cubic ordered Si0.875Ge0.125 in No. 215 by r2SCAN -> atomic volume 20 Å³/atom
rhombohedral ordered Ge0.7Si0.3 in No. 160 by SCAN (remark: doubtful) -> electron effective mass m* 0.14 m_e
orthorhombic HfVO4 in No. 65 by WC -> theoretical band gap 0.0 eV
monoclinic TaMo5N6 in No. 12, +1.2% uniaxial strain along [010] by PBEsol -> distance from N to its farthest first-shell neighbor 2.212 Å, mean transverse normal strain -0.319 %
orthorhombic ordered GaP0.75As0.25 in No. 38 by r²SCAN+D4 -> formation energy per atom -0.5 eV per atom
cubic CTiO4 in No. 216 by r2SCAN -> atomic volume 16 Å³/atom
Ca3Mn2O7 in Cmcm, -3.6% biaxial strain in the (001) plane, other dimensions held by LDA -> net spin moment 0.5 μ_B/atom
NiAs-type IrSn by SCAN -> density of states N(E) averaged over approximately EF ± 0.2 eV 0.375 states/eV per atom, Fermi velocity averaged over the Fermi surface 7.938 10⁵ m/s